MoN (Pnma), B diffusing interstitially, in its equilibrium configuration B kicks out a host N atom and occupies its site by r2SCAN+rVV10 on rescaled r2SCAN geometries (remark: not checked against measurements) → migration barrier for diffusion in three dimensions (without zero-point energy) 2.14 eV, migration barrier for diffusion in three dimensions (with zero-point energy from r2SCAN) 2.10 eV
product complex of the gas-phase reaction Mo(N(CH3)2)4 + Si(NH2)4 → Mo(N(CH3)2)3(NH2) + Si(NH2)3(N(CH3)2), singlet; second reactant: a molecular model of an amino group; surface modeled: silicon nitride by PW6B95-D3(BJ)//ωB97X-D3(BJ) (remark: not checked against measurements; spin-contaminated) → enthalpy at 298 K relative to the separated reactants -10.9 kJ/mol
formation of Mo(OH)Cl4F from MoOCl4 and HF via gas-phase addition by ωB97M-V//ωB97X-D3(BJ) (remark: not checked against measurements) → reaction enthalpy at 298 K 65.5 kJ/mol, Gibbs energy of reaction at 100 °C and 1 bar 113.9 kJ/mol, Gibbs energy of reaction at 200 °C and 1 bar 127.2 kJ/mol, Gibbs energy of reaction at 300 °C and 1 bar 140.4 kJ/mol, Gibbs energy of reaction at 400 °C and 1 bar 153.5 kJ/mol
HfO2 in the polar orthorhombic Pca2_1 structure with Gd replacing 12.5% and Si replacing 6.25% of the cations, charge-balanced by vacancies on 3.12% of the O sites, stress-free, one Hf26Gd4Si2O62 SQS, homogeneous ferroelectric reversal along the tetragonal-mediated path by DFT-LDA (remark: not checked against measurements; the polar phase is strongly distorted; includes an atom's hop to another site; the tetragonal structure is distorted) → switching barrier 74.4 meV per formula unit, energy of the reversed state relative to the start, with the dopants left in place 20.3 meV per formula unit, spontaneous polarization (half the charge switched along c) 41.3 μC/cm²
amorphous AlF3, reaction Al(NH3)* + NH3(g) → Al(NH3)2* at a top Al atom (originally bonded to 5 F), 1.39 nm² supercell by ωB97M-V//r2SCAN+rVV10 (remark: not checked against measurements; a state may be metastable; one site of one small amorphous model) → reaction energy of the ligand's uptake -1.06 eV
amorphous In-Ga oxide (In:Ga = 2:1), O atom (bonded to 1 In and 2 Ga; 2.20 Å from the defect) at interstitial H (charge +1; as a hydroxyl; nearest metals In at 2.6 Å, In at 2.6 Å, In at 2.8 Å, Ga at 2.8 Å and Ga at 3.0 Å) by DFT (r2SCAN) (remark: not checked against measurements; a learned potential made the glass; without the cell's charged background, about 0.2 eV higher per unit of positive charge; with the core hole its sign may differ) → initial-state O 1s binding-energy shift (relative to its element's mean in the defect-free film) -0.17 eV, initial-state O 1s binding-energy shift (relative to the same atom without the defect) 0.15 eV
the reaction SiCl4* → SiCl3* + Cl* on Si-terminated tetragonal MoSi2(112) precovered with 6.5 Br per nm², 1.24 nm² cell by harmonic transition-state theory on rev-vdW-DF2 (remark: this method missed its lab check on clean surfaces' barriers; the surface itself rearranges; the layer has a lower arrangement that the search missed; the layer rearranges into a higher form than its reference, and a lower one may exist; may be too fast, as any rise to the separated fragments isn't counted) → log10 of the forward rate constant in s⁻¹ (200 °C) -7.7, log10 of the forward rate constant in s⁻¹ (300 °C) -4.4, log10 of the forward rate constant in s⁻¹ (400 °C) -2.0
amorphous In-Zn oxide (In:Zn = 1:5), 11 non-hydroxyl O atoms (those within 4 Å of the defect) at interstitial H (charge +1; as a hydroxyl; nearest metals Zn at 2.4 Å, Zn at 2.4 Å, Zn at 2.5 Å, In at 2.7 Å and Zn at 2.7 Å) by DFT (r2SCAN) (remark: not checked against measurements; a learned potential made the glass; without the cell's charged background, about 0.2 eV higher per unit of positive charge) → mean initial-state O 1s binding-energy shift (relative to the same atoms without the defect) 0.18 eV